First-principles data

H⁻ formation from gaseous WO$_2$H$_2$ by electron-induced ion-pair dissociation, leaving WO$_2$H⁺ was studied in CCSD(T)//ωB97X-D3(BJ) (remark: not checked against measurements; some of this molecule's thresholds have a large triples correction), where its thermochemical reaction threshold ΔE(0 K) equals 11.59 eV.
Within r2SCAN-D4//ωB97X-D3(BJ), the gas-phase ion-pair formation e⁻ + AlBr3(NCMe) → AlBr3⁻ + MeCN⁺ + e⁻ (NCMe: acetonitrile) (remark: not checked against measurements) is found to have a thermochemical reaction threshold ΔE(0 K) of 11.25 eV.
the gas-phase dissociative ionization e⁻ + Pd(allyl)(OH) → Pd(OH) + allyl⁺ + 2 e⁻ was studied in PBE0-D3(BJ)//ωB97X-D3(BJ) (remark: not checked against measurements), where its thermochemical reaction threshold ΔE(0 K) equals 10.86 eV.
the MoBr(CO)⁻ + CO⁺ ion-pair channel of gas-phase MoBr(CO)$_2$ under electron impact was studied in r2SCAN-D4//ωB97X-D3(BJ) (remark: not checked against measurements; a ground state's spin is unsure), where its thermochemical reaction threshold ΔE(0 K) equals 13.81 eV.
Within B2GP-PLYP-D3(BJ)//ωB97X-D3(BJ), the gas-phase dissociative electron attachment e⁻ + Zr(MeCp)2(OMe) → Zr(MeCp)2 + OCH3⁻ (remark: not checked against measurements) is found to have a thermochemical reaction threshold ΔE(0 K) of 3.43 eV.
Within r2SCAN-D4//ωB97X-D3(BJ), the electron-attachment-induced fragmentation of vapor-phase NbO(OH)₃ into Nb(OH)₃⁻ and neutral O (remark: not checked against measurements) is found to have a thermochemical reaction threshold ΔE(0 K) of 7.69 eV.
the gas-phase dissociative ionization e⁻ + InH2(iPr) → InH2 + iPr⁺ + 2 e⁻ was studied in r2SCAN-D4//ωB97X-D3(BJ) (remark: not checked against measurements), where its thermochemical reaction threshold ΔE(0 K) equals 9.41 eV.
Within B2GP-PLYP-D3(BJ)//ωB97X-D3(BJ), the gas-phase ion-pair formation e⁻ + IrCp(C2Me2) → Ir(C2Me2)⁺ + Cp⁻ + e⁻ (C2Me2: 2-butyne) (remark: not checked against measurements; a ground state's spin is unsure) is found to have a thermochemical reaction threshold ΔE(0 K) of 9.99 eV.
gas-phase Co(CO)(N$_2$)⁺ production via e⁻ + Co(CO)(NO)(N$_2$) → Co(CO)(N$_2$)⁺ + NO + 2e⁻ was studied in r2SCAN-D4//ωB97X-D3(BJ) (remark: not checked against measurements), where its thermochemical reaction threshold ΔE(0 K) equals 9.48 eV.
Within PBE0-D3(BJ)//ωB97X-D3(BJ), the gas-phase dissociative electron attachment e⁻ + MoEtCl3 → MoCl3 + C2H5⁻ (remark: not checked against measurements) is found to have a thermochemical reaction threshold ΔE(0 K) of 2.56 eV.
the EI fragmentation CoS + e⁻ → S⁺ + Co + 2e⁻ in the gas phase was studied in CCSD(T)//ωB97X-D3(BJ) (remark: not checked against measurements), where its thermochemical reaction threshold ΔE(0 K) equals 14.07 eV.
Within B2GP-PLYP-D3(BJ)//ωB97X-D3(BJ), the gas-phase dissociative electron attachment e⁻ + GaMe2(CH2tBu) → GaMe2⁻ + CH2tBu (remark: not checked against measurements) is found to have a thermochemical reaction threshold ΔE(0 K) of 2.17 eV.
Within r2SCAN-D4//ωB97X-D3(BJ), the gas-phase ion-pair formation e⁻ + IrH(PF3) → Ir(PF3)⁺ + H⁻ + e⁻ (remark: not checked against measurements; includes a large, rough spin-orbit shift) is found to have a thermochemical reaction threshold ΔE(0 K) of 10.44 eV.
Within ωB97M-V//ωB97X-D3(BJ), the gas-phase dissociative electron attachment e⁻ + 1-C4F8 → C2F5 + C2F3⁻ (parent molecule: octafluoro-1-butene) (remark: not checked against measurements) is found to have a thermochemical reaction threshold ΔE(0 K) of 2.21 eV.
the gas-phase dissociative ionization e⁻ + TiMeF3 → TiMeF2⁺ + F + 2 e⁻ was studied in CCSD(T)//ωB97X-D3(BJ) (remark: not checked against measurements), where its thermochemical reaction threshold ΔE(0 K) equals 14.47 eV.
Within PBE0-D3(BJ)//ωB97X-D3(BJ), the gas-phase dissociative ionization e⁻ + TaCl4(OSiMe3) → TaCl3(OSiMe3)⁺ + Cl + 2 e⁻ (remark: not checked against measurements) is found to have a thermochemical reaction threshold ΔE(0 K) of 10.08 eV.